Computed values

* P21/c monoclinic phase of Hf0.5Zr0.5O2 with Te dopants occupying 12.5% of cation sites, stress-free, one quasi-random Hf14Zr14Te4O64 cell: r2SCAN+rVV10 CN_eff(Te) 4.3, mean bond distance of Te to its bonded neighbours 2.042 Å, CN_eff(Hf) 6.7, mean bond distance of Hf to its bonded neighbours 2.133 Å, CN_eff(Zr) 6.8, mean bond distance of Zr to its bonded neighbours 2.145 Å